Relaxed structures from a DFT study of Ge on P's site at the B core of the 30° Shockley partial in BP (F-43m)

They can include metastable forms and reference structures, such as a clean host or a free molecule. Learned potentials proposed many of the starting structures, and made any amorphous part.

The defect in the dipole's cell (B288GeP287, charge -1), relaxed in r2SCAN:
576
Lattice="17.1489 -15.7539 0.7958 16.2748 15.7539 -0.6512 0 0 12.8304" pbc="T T T"
P 10.004 7.537 -0.247
B 11.877 8.187 -0.156
B 22.992 8.206 -0.2
P 13.769 4.908 -0.102
P 19.326 4.91 -0.088
B 15.623 5.56 -0.082
B 21.156 5.568 -0.128
P 15.607 7.525 -0.094
P 21.155 7.525 -0.136
B 17.461 8.176 -0.09
P 17.467 10.139 -0.069
P 11.893 10.163 -0.136
B 13.768 10.806 -0.076
B 19.317 10.79 -0.086
P 17.543 2.288 -0.014
B 13.817 2.943 -0.049
B 19.376 2.949 -0.039
P 13.816 12.774 -0.013
P 19.342 12.752 -0.035
B 15.689 13.43 0.011
P 10.334 -0.368 0.145
P 15.791 -0.334 0.085
B 12.126 0.314 0.074
B 17.619 0.324 0.066
B 10.366 -2.344 0.241
B 21.469 -2.281 0.213
P 23.419 -5.549 0.361
B 8.578 -5.027 0.378
B 25.29 -4.865 0.449
P 8.58 -3.117 0.373
P 25.294 -2.862 0.408
P 6.715 -5.622 0.463
B 4.905 -2.348 0.573
B 27.215 -2.259 0.728
P 4.957 -0.353 0.705
B 3.176 0.332 0.787
P 32.966 -0.336 0.925
B 31.151 0.335 0.969
P 3.363 2.31 0.958
B 5.263 2.952 1.032
P 27.371 -0.294 1.088
P 5.305 4.922 1.101
B 27.596 3.026 1.232
P 27.635 4.972 1.26
B 7.187 5.551 1.256
B 23.895 5.635 1.301
B 9.069 8.211 1.323
P 9.144 2.24 1.43
P 25.765 2.379 1.419
P 10.961 4.901 1.424
P 23.915 7.545 1.365
B 11.001 2.929 1.489
B 22.144 2.969 1.507
P 16.559 4.906 1.532
P 22.106 4.933 1.452
B 12.824 5.561 1.482
B 18.404 5.559 1.521
P 12.813 7.532 1.465
P 18.387 7.52 1.51
B 14.677 8.181 1.505
B 20.232 8.172 1.482
P 14.689 10.149 1.528
P 20.231 10.126 1.498
B 16.551 10.8 1.546
P 7.673 -0.543 1.598
B 20.404 0.333 1.643
P 14.763 2.287 1.581
P 20.321 2.299 1.565
B 16.605 2.943 1.578
P 16.591 12.766 1.603
B 18.448 13.424 1.595
B 16.824 -12.772 1.746
P 13.025 -0.343 1.712
P 18.575 -0.329 1.672
P 24.076 -0.279 1.67
B 9.383 0.291 1.715
B 14.855 0.323 1.68
P 14.967 -13.433 1.754
P 16.869 -10.807 1.805
B 18.729 -10.155 1.823
B 13.198 -10.143 1.842
P 18.745 -8.187 1.847
B 15.036 -7.529 1.842
P 15.021 -5.569 1.832
B 16.865 -4.913 1.821
P 11.288 -2.981 1.847
P 16.823 -2.95 1.775
B 13.112 -2.306 1.788
B 18.665 -2.294 1.773
P 13.192 -8.185 1.871
B 20.607 -7.536 1.888
P 20.601 -5.565 1.871
B 11.319 -4.939 1.886
B 22.461 -4.903 1.93
P 22.43 -2.93 1.864
B 24.282 -2.235 1.921
P 24.353 -8.211 2.03
B 9.497 -7.57 1.97
P 9.49 -5.628 1.974
B 7.649 -2.438 1.965
B 25.773 0.516 1.981
P 26.233 -5.551 2.097
B 5.799 -4.982 2.095
P 5.81 -3.039 2.128
B 28.117 -4.924 2.253
P 28.156 -2.953 2.32
B 6.028 0.295 2.278
B 30.058 -2.314 2.395
P 2.266 -0.342 2.374
B 0.45 0.332 2.419
P 30.245 -0.334 2.559
B 28.467 0.335 2.635
P 6.214 2.259 2.628
P 28.511 2.331 2.777
B 8.13 2.868 2.941
P 8.132 4.87 2.904
B 26.779 5.642 2.874
B 24.829 3.05 2.978
Ge 24.835 5.034 2.979
B 10.005 5.548 2.992
P 10.005 7.538 2.962
B 23.004 8.174 3.012
P 11.96 2.275 3.141
P 23.06 2.318 3.114
P 13.767 4.906 3.106
P 19.345 4.91 3.124
B 15.621 5.559 3.126
B 21.185 5.568 3.082
P 15.607 7.524 3.113
P 21.161 7.522 3.073
B 11.876 8.189 3.054
B 17.462 8.176 3.117
P 17.47 10.14 3.138
P 11.891 10.166 3.075
B 13.766 10.807 3.135
B 19.323 10.793 3.12
B 23.081 0.343 3.22
P 17.552 2.29 3.192
B 13.811 2.94 3.161
B 19.386 2.948 3.167
P 13.81 12.775 3.2
P 19.358 12.757 3.169
B 15.682 13.43 3.224
P 17.726 -13.438 3.339
P 15.809 -0.331 3.289
P 21.3 -0.325 3.282
B 12.066 0.313 3.303
B 17.639 0.327 3.269
B 14.073 -12.762 3.385
B 19.599 -12.776 3.364
P 14.103 -10.801 3.437
P 19.65 -10.81 3.428
B 15.952 -10.149 3.42
P 15.96 -8.186 3.442
B 17.812 -7.533 3.447
P 17.8 -5.569 3.435
B 14.093 -4.912 3.436
P 14.053 -2.955 3.393
P 19.61 -2.952 3.402
B 15.885 -2.294 3.368
B 21.453 -2.286 3.423
P 10.232 -0.375 3.375
B 21.524 -10.166 3.489
P 10.444 -8.202 3.545
P 21.545 -8.19 3.509
B 12.271 -7.52 3.486
P 12.26 -5.576 3.478
B 19.652 -4.916 3.455
B 10.351 -2.331 3.454
B 23.416 -7.538 3.6
P 23.42 -5.55 3.568
B 8.553 -4.965 3.591
P 8.54 -3.004 3.589
P 25.306 -2.874 3.609
P 6.718 -5.631 3.677
B 25.295 -4.871 3.654
B 4.938 -2.35 3.778
B 27.239 -2.272 3.919
P 5.077 -0.372 3.886
B 25.807 0.511 3.88
B 3.248 0.322 3.966
P 27.483 -0.308 4.188
P 32.943 -0.336 4.156
B 31.125 0.334 4.204
P 3.376 2.303 4.157
B 5.271 2.943 4.228
P 5.309 4.918 4.304
B 27.61 3.031 4.404
P 27.637 4.975 4.448
P 25.79 2.373 4.471
B 7.189 5.55 4.461
B 9.068 8.212 4.532
P 9.118 2.23 4.646
P 10.956 4.895 4.633
P 23.914 7.548 4.621
B 10.989 2.92 4.699
B 22.14 2.97 4.721
P 16.56 4.906 4.737
P 22.099 4.934 4.698
B 12.821 5.557 4.69
B 18.405 5.559 4.727
B 23.891 5.637 4.681
P 12.812 7.528 4.672
P 18.386 7.519 4.716
B 14.677 8.179 4.712
B 20.23 8.17 4.688
P 14.691 10.146 4.735
P 20.229 10.124 4.707
P 24.18 -0.275 4.763
P 14.766 2.287 4.785
P 20.317 2.298 4.781
B 16.607 2.943 4.783
B 16.553 10.799 4.752
P 16.595 12.764 4.807
B 18.454 13.423 4.797
P 13.042 -0.342 4.9
P 18.565 -0.329 4.897
B 14.865 0.323 4.875
B 20.388 0.331 4.873
P 14.961 -13.433 4.968
B 16.82 -12.771 4.959
P 16.867 -10.806 5.015
B 18.728 -10.153 5.033
P 15.021 -5.569 5.041
B 16.864 -4.913 5.031
P 11.292 -2.982 5.048
P 16.821 -2.951 4.985
B 13.115 -2.305 4.99
B 18.662 -2.294 4.984
B 9.274 0.279 4.984
B 13.201 -10.141 5.068
P 13.192 -8.184 5.078
P 18.745 -8.185 5.055
B 15.036 -7.529 5.052
B 20.608 -7.533 5.096
P 20.603 -5.562 5.079
B 11.321 -4.94 5.087
B 22.467 -4.898 5.136
P 22.44 -2.922 5.067
B 24.305 -2.229 5.114
P 24.353 -8.211 5.236
B 9.496 -7.571 5.162
P 9.492 -5.631 5.162
P 26.23 -5.548 5.307
B 5.794 -4.987 5.307
B 7.623 -2.431 5.261
P 5.797 -3.046 5.353
B 28.111 -4.918 5.466
P 28.146 -2.942 5.538
B 30.042 -2.308 5.61
P 2.295 -0.344 5.559
B 0.479 0.332 5.608
B 5.913 0.313 5.551
P 7.613 -0.539 5.664
P 30.159 -0.324 5.795
P 6.189 2.272 5.849
B 28.317 0.36 5.873
P 28.466 2.339 5.984
P 8.127 4.873 6.114
B 26.701 5.605 6.082
B 8.12 2.876 6.153
B 24.902 2.963 6.174
P 24.86 4.942 6.185
B 10.003 5.548 6.2
P 10.005 7.537 6.168
B 22.991 8.206 6.224
P 11.97 2.277 6.344
P 23.083 2.314 6.313
P 13.769 4.908 6.313
P 19.327 4.91 6.338
B 15.623 5.56 6.333
B 21.156 5.568 6.295
P 15.607 7.524 6.321
P 21.155 7.525 6.282
B 11.877 8.187 6.26
B 17.461 8.175 6.325
P 17.467 10.139 6.347
P 11.893 10.163 6.28
B 13.769 10.806 6.339
B 19.317 10.79 6.329
B 23.226 0.358 6.399
P 17.543 2.288 6.401
B 13.817 2.943 6.366
B 19.376 2.948 6.376
P 13.815 12.774 6.402
P 19.342 12.752 6.38
B 15.689 13.43 6.426
P 17.735 -13.438 6.542
P 15.791 -0.334 6.5
P 21.377 -0.318 6.469
B 12.126 0.314 6.489
B 17.619 0.324 6.481
B 14.052 -12.768 6.596
B 19.607 -12.778 6.566
P 14.103 -10.803 6.649
P 19.654 -10.812 6.633
B 15.953 -10.151 6.632
P 17.803 -5.566 6.642
B 14.085 -4.919 6.644
P 14.045 -2.958 6.602
P 19.618 -2.945 6.608
B 15.878 -2.297 6.577
B 21.469 -2.281 6.628
P 10.334 -0.368 6.56
B 21.527 -10.169 6.694
P 15.961 -8.186 6.65
P 21.546 -8.192 6.715
B 12.263 -7.539 6.694
B 17.814 -7.531 6.655
P 12.247 -5.584 6.686
B 19.657 -4.911 6.663
B 10.366 -2.344 6.657
P 10.42 -8.202 6.752
B 23.416 -7.539 6.807
P 23.419 -5.549 6.776
B 8.578 -5.027 6.793
P 8.58 -3.117 6.789
P 25.292 -2.861 6.822
P 6.715 -5.622 6.89
B 25.29 -4.865 6.865
B 4.905 -2.348 6.988
B 27.21 -2.253 7.144
P 4.957 -0.353 7.119
B 3.176 0.332 7.202
P 32.966 -0.337 7.341
B 31.152 0.335 7.385
P 3.363 2.31 7.373
B 5.264 2.952 7.447
P 27.367 -0.282 7.503
P 5.305 4.922 7.516
B 27.599 3.023 7.642
P 27.617 4.966 7.667
B 7.187 5.551 7.671
B 9.069 8.211 7.739
P 9.144 2.24 7.845
P 25.766 2.398 7.824
P 10.961 4.901 7.838
B 23.938 5.605 7.798
P 23.922 7.548 7.795
B 11.001 2.929 7.904
B 22.142 2.966 7.92
P 16.555 4.906 7.949
P 22.104 4.926 7.882
B 12.823 5.56 7.897
B 18.398 5.559 7.939
P 12.813 7.531 7.88
P 18.385 7.52 7.926
B 14.676 8.181 7.92
B 20.23 8.173 7.897
P 14.688 10.149 7.944
P 20.23 10.128 7.914
P 7.673 -0.543 8.013
P 14.762 2.286 7.996
P 20.317 2.297 7.98
B 16.604 2.943 7.993
B 16.55 10.8 7.961
P 16.591 12.766 8.018
B 18.447 13.425 8.01
P 13.025 -0.344 8.127
P 18.575 -0.329 8.088
P 24.076 -0.274 8.083
B 9.383 0.291 8.13
B 14.854 0.323 8.096
B 20.405 0.332 8.057
P 14.967 -13.434 8.168
B 16.824 -12.771 8.162
P 16.871 -10.807 8.222
B 18.731 -10.154 8.24
P 15.02 -5.571 8.247
B 16.865 -4.914 8.237
P 16.823 -2.951 8.191
B 13.111 -2.306 8.203
B 18.665 -2.294 8.188
B 13.187 -10.141 8.268
P 13.19 -8.186 8.285
P 18.746 -8.186 8.263
B 15.035 -7.53 8.258
B 20.608 -7.535 8.304
P 20.602 -5.564 8.287
B 11.319 -4.939 8.301
B 22.462 -4.901 8.345
P 11.288 -2.981 8.263
P 22.431 -2.928 8.279
B 24.283 -2.232 8.338
P 24.353 -8.21 8.445
B 9.498 -7.565 8.382
P 9.49 -5.624 8.389
B 7.648 -2.438 8.38
B 25.763 0.538 8.403
P 26.233 -5.55 8.512
B 5.797 -4.975 8.514
P 5.809 -3.034 8.545
B 28.116 -4.921 8.668
P 28.153 -2.948 8.735
B 6.028 0.296 8.693
B 30.056 -2.313 8.81
P 2.267 -0.342 8.789
B 0.451 0.331 8.834
P 30.244 -0.333 8.974
P 6.214 2.259 9.043
B 28.465 0.338 9.05
P 28.511 2.334 9.191
P 8.132 4.87 9.319
B 26.7 5.615 9.297
B 8.131 2.868 9.356
B 24.84 3.116 9.394
P 24.837 5.017 9.389
B 10.005 5.548 9.408
P 10.005 7.538 9.377
B 23.002 8.181 9.427
P 23.056 2.335 9.529
P 13.764 4.906 9.521
P 19.337 4.908 9.54
B 15.617 5.559 9.541
B 21.177 5.567 9.498
P 15.606 7.525 9.528
P 21.158 7.523 9.488
B 11.876 8.189 9.469
B 17.46 8.177 9.533
P 11.891 10.167 9.489
B 13.766 10.808 9.55
B 19.322 10.794 9.535
B 23.092 0.355 9.634
P 11.96 2.275 9.556
P 17.549 2.289 9.608
B 13.811 2.94 9.576
B 19.384 2.946 9.583
P 17.469 10.141 9.553
P 13.809 12.776 9.615
P 19.357 12.758 9.585
B 15.682 13.43 9.639
P 15.807 -0.333 9.704
P 21.304 -0.316 9.697
B 12.066 0.313 9.718
B 17.638 0.325 9.684
P 17.726 -13.438 9.754
B 14.073 -12.762 9.8
B 19.6 -12.776 9.779
P 19.653 -10.81 9.843
B 15.951 -10.148 9.835
P 14.05 -2.959 9.808
P 19.612 -2.948 9.817
B 15.883 -2.297 9.783
B 21.458 -2.28 9.839
P 10.232 -0.375 9.79
P 14.101 -10.801 9.852
B 21.526 -10.166 9.904
P 15.961 -8.185 9.857
P 21.545 -8.19 9.924
B 12.266 -7.537 9.902
B 17.814 -7.532 9.862
P 12.253 -5.584 9.893
P 17.801 -5.567 9.85
B 14.089 -4.919 9.851
B 19.654 -4.913 9.871
B 10.351 -2.33 9.869
P 10.426 -8.202 9.962
B 23.416 -7.538 10.015
P 23.421 -5.549 9.983
B 8.553 -4.963 10.006
P 8.54 -3.002 10.004
P 25.305 -2.872 10.024
P 6.716 -5.623 10.093
B 25.295 -4.87 10.069
B 4.937 -2.345 10.193
B 27.235 -2.265 10.334
P 5.077 -0.37 10.301
B 25.8 0.533 10.29
B 3.248 0.324 10.381
P 27.478 -0.296 10.604
P 32.943 -0.336 10.57
B 31.124 0.334 10.619
P 3.376 2.304 10.572
B 5.271 2.943 10.644
P 5.31 4.918 10.719
B 27.614 3.029 10.823
P 25.791 2.392 10.896
P 27.622 4.969 10.875
B 7.19 5.55 10.876
B 9.069 8.212 10.947
P 10.955 4.895 11.048
B 23.938 5.606 11.015
P 23.922 7.549 11.021
P 9.118 2.23 11.062
B 10.989 2.92 11.114
B 22.138 2.968 11.14
P 22.102 4.927 11.099
B 12.82 5.557 11.105
B 18.397 5.559 11.14
P 12.812 7.529 11.087
P 18.384 7.519 11.131
B 14.676 8.179 11.128
B 20.229 8.171 11.103
P 20.227 10.125 11.122
P 24.181 -0.268 11.181
P 14.765 2.287 11.2
P 20.314 2.297 11.197
B 16.606 2.943 11.199
P 16.556 4.906 11.151
P 14.69 10.147 11.15
B 16.552 10.799 11.167
P 16.595 12.765 11.222
B 18.453 13.424 11.213
P 13.042 -0.342 11.315
P 18.565 -0.33 11.312
B 14.865 0.323 11.29
B 20.388 0.332 11.289
P 14.961 -13.434 11.383
B 16.82 -12.771 11.374
P 16.869 -10.806 11.428
B 18.729 -10.152 11.446
B 16.864 -4.914 11.446
P 16.821 -2.951 11.4
B 13.115 -2.306 11.405
B 18.662 -2.294 11.399
B 9.274 0.28 11.4
B 13.19 -10.139 11.473
P 13.191 -8.185 11.494
P 18.745 -8.185 11.47
B 15.036 -7.53 11.466
B 20.609 -7.533 11.511
P 15.02 -5.57 11.456
P 20.604 -5.56 11.494
B 11.321 -4.94 11.503
P 11.292 -2.982 11.463
P 22.442 -2.919 11.483
B 24.307 -2.225 11.529
B 9.498 -7.566 11.58
P 9.492 -5.626 11.578
B 22.468 -4.896 11.551
P 24.353 -8.211 11.652
P 26.23 -5.548 11.722
B 5.791 -4.979 11.72
B 7.623 -2.43 11.677
P 5.795 -3.042 11.766
B 28.111 -4.918 11.879
P 28.145 -2.941 11.951
B 30.041 -2.308 12.025
P 2.295 -0.343 11.974
B 0.478 0.332 12.023
B 5.913 0.314 11.967
P 7.613 -0.538 12.079
P 30.158 -0.323 12.209
B 28.315 0.36 12.289
P 6.189 2.272 12.265
P 28.465 2.34 12.408
P 8.127 4.873 12.529
B 26.703 5.605 12.508
B 8.12 2.877 12.568
B 24.902 2.963 12.598
P 24.861 4.942 12.585
B 10.003 5.548 12.616
P 23.083 2.315 12.733
B 23.226 0.359 12.817
P 11.97 2.277 12.759
P 21.377 -0.318 12.885
P 17.735 -13.438 12.957
B 14.052 -12.768 13.01
B 19.607 -12.778 12.981
P 19.654 -10.811 13.048
B 15.952 -10.151 13.04
P 14.045 -2.958 13.017
P 19.618 -2.945 13.023
B 15.878 -2.297 12.991
P 14.103 -10.803 13.058
B 21.527 -10.169 13.109
P 15.961 -8.186 13.065
P 21.546 -8.192 13.13
B 12.263 -7.539 13.11
B 17.814 -7.531 13.069
P 12.248 -5.584 13.102
P 17.803 -5.566 13.057
B 14.085 -4.919 13.059
B 19.657 -4.911 13.078
P 10.421 -8.201 13.172
B 23.416 -7.539 13.222
